Computed values

crystal & symmetry & case & method & remark & result \\
\hline
PtCu3Zn4 & Pmma & - & r²SCAN & - & DOS within ~0.4 eV of EF 0.281 states/eV per atom \\
Hf4C3Sb & P63/mmc & - & SG4 & doubtful & DOS within ~0.4 eV of EF 0.325 states/eV per atom \\
La8As4PSe3 & R-3m & yttrium substitutional on lanthanum (YLa) (next to 3 As and 3 Se), 1 in 16 & r²SCAN & - & DOS within ~0.4 eV of EF 0.344 states/eV per atom \\
MgZr6Sn & P-6m2 & - & rMS-RPBEl & - & DOS within ~0.4 eV of EF 0.901 states/eV per atom \\
Pt7Ag & Fm-3m & neutral silver on the platinum site (AgPt) (next to 12 Pt), 32-atom cell & HSE12s & - & DOS within ~0.4 eV of EF 0.841 states/eV per atom \\
WC-type NbN & - & - & rev-vdW-DF2 & - & DOS within ~0.4 eV of EF 0.155 states/eV per atom \\
AlB2-type YSi2 & - & sodium substitutional on silicon (NaSi), 6.25% Na & HSE03 & doubtful & DOS within ~0.4 eV of EF 0.439 states/eV per atom \\
Hf8Al2C3N3 & P-3m1 & oxygen substitutional on nitrogen (ON) (site 2 of 2), 1 in 9 & GGA-PBEsol & - & DOS within ~0.4 eV of EF 0.271 states/eV per atom \\
Zr5CuSb3 & P63/mcm & neutral zirconium on the copper site (ZrCu), 36-atom cell & r²SCAN & - & DOS within ~0.4 eV of EF 0.617 states/eV per atom \\
BaW3Se3 & P63/m & - & optPBE-vdW & doubtful & DOS within ~0.4 eV of EF 0.381 states/eV per atom \\
HfFe5B2 & Immm & nickel substitutional on iron (NiFe) (9-fold site), 1 in 15 & optPBE-vdW & - & DOS within ~0.4 eV of EF 0.727 states/eV per atom; spin polarization near EF -24.13 %; net magnetic moment of the simulation cell (spin only) 25.33 μB; maximum local spin moment 1.938 μB \\
Mg14CuBi & P-6m2 & - & SCAN & - & DOS within ~0.4 eV of EF 0.400 states/eV per atom \\